Computed values

At the TASK level, N substituting for O near the a-SiO2/a-InGaZnO4 interface (distance to interface 1 = 6.5 Å, in a-InGaZnO4, nearest neighbors 1 × Ga, 1 × In, 1 × Zn) (remark: one site in one model; includes a wider rearrangement of the stack; not converged with the cell's size; an unsure charge correction; the same calculation in HSE06 missed its lab check) shows a trap energy ET − EV for the +4/-1 transition, with respect to the a-InGaZnO4 valence band of 1.26 eV.
At the HSE06 hybrid DFT level, C substituting for O near the a-Al2O3/a-InGaZnO4 interface (d_int = 6.9 Å (in a-InGaZnO4, from interface #1)) (remark: one site in one model; one charge is only metastable; the glass itself may hold the carrier; includes a wider rearrangement of the stack; an unsure charge correction; this method missed its lab check) shows a trap energy ET − EV for the +6/+4 transition, with respect to the a-InGaZnO4 valence band of 3.18 eV.
According to HSE06 hybrid DFT, missing O atom near the interface of amorphous HfO2 with amorphous InGaZnO4 (d_int = 0.8 Å (in a-InGaZnO4, from interface #1)) (remark: one site in one model; one charge is only metastable; a nearby site is lower; a lower state of another sort isn't counted; includes a wider rearrangement of the stack; a lower structure may be missing; this method missed its lab check) has a trap energy ET − EV for the +2/+1 transition, with respect to the a-InGaZnO4 valence band of 4.77 eV.